DFT results

Compound  Symmetry  Case  Method  Density of states N(E) averaged over approximately EF ± 0.4 eV [states/eV per atom]
triclinic Y6GeP2Se3  P-1, #2  neutral vacant selenium site (Va_Se) (site 1 of 2), 36 atoms/cell  LDA  0.328